Simulation summary

Al3 Rh1 Sr2 (P6_3/mmc, no. 194); r²SCAN; L* 77; color coordinate a* -4; CIE 1976 b* coordinate 0.00; CIELAB chroma C* 4
Na3 Np1 S4 (P2/c, no. 13); r²SCAN; c-axis hole effective mass 2.6 m0; mh* along b 4.5 m0
Mn1 Ni5 (P-62m, no. 189); r²SCAN; elastic stiffness C11 305 GPa; elastic stiffness C12 156 GPa; elastic stiffness C13 113 GPa; elastic stiffness C33 378 GPa; elastic stiffness C44 68.4 GPa
tricopper silicide (I4/mmm, no. 139); r²SCAN; heat of formation -0.04 eV atom⁻¹; vs experiment: Cu3Si (phase not stated): formation enthalpy = -13.6 kJ/mol